Calculated properties

scandium tin carbide (Sc3SnC) (#221) by DFT (PBEsol) -> ΔEf -0.87 eV per atom
LuSbO4 (C2/m) by SCAN+rVV10 (remark: doubtful: it includes the strain energy of another functional's geometry) -> ΔEf -2.55 eV per atom
GaSbAs2 (R-3m) by SOGGA -> ΔEf -0.03 eV per atom
mercury aluminum selenide (HgAlSe) (#187) by MACE-MPA-0 (machine-learned potential) -> ΔEf -0.45 eV per atom
HfSn2GeO8 (Imm2) by r2SCAN meta-GGA -> ΔEf -2.28 eV per atom
Li3Ti3Ir3Sn2Si (#44) by r2SCAN meta-GGA -> ΔEf -0.81 eV per atom
intermetallic Hf2PtAu (#65) by MACE-MPA-0 (machine-learned potential) -> ΔEf -0.70 eV per atom
Li2AgPSeS3 (Cm) by r2SCAN meta-GGA -> ΔEf -0.78 eV per atom
ordered InP0.25As0.25Sb0.5 (#160) by MACE-MPA-0+D3(BJ) (machine-learned potential) -> ΔEf -0.07 eV per atom
gallium iodide (GaI2) (#12) by DFT-LDA -> ΔEf -0.76 eV per atom
BaRu2AsP (#107) by DFT (PBEsol) -> ΔEf -0.85 eV per atom
Ga2CO (I-42d) by SevenNet-0 (machine-learned potential) -> ΔEf -0.54 eV per atom
intermetallic PtPd2Al (#69) by HSE06 hybrid DFT -> ΔEf -0.81 eV per atom
intermetallic ScIrCoIn (#216) by OFR2 -> ΔEf -0.48 eV per atom
intermetallic Ti3In (#223) by DFT (PBEsol) -> ΔEf -0.17 eV per atom
calcium cadmium oxide (Ca2CdO3) (#71) by r2SCAN meta-GGA -> ΔEf -2.58 eV per atom